Computed values

cubic perovskite cesium lead bromide, -2% (111) biaxial strain by DFT (PBE) -> energy relative to the unstrained cell 2.218 meV/atom, mean in-plane stress, positive in tension -0.398 GPa
In4SeS3 (Pm), +3.6% shear strain between [001] and [010] by HSE03 -> calculated smallest direct gap 1.988 eV
NbWS2Te2 (P-6m2) by SCAN (remark: doubtful: it includes the strain energy of another functional's geometry) -> formation energy -0.59 eV per atom
tetragonal ordered Zr0.5Hf0.5O2 (P-4m2, tetragonal) by DFT (PBE) -> volume 11.4 Å³ per atom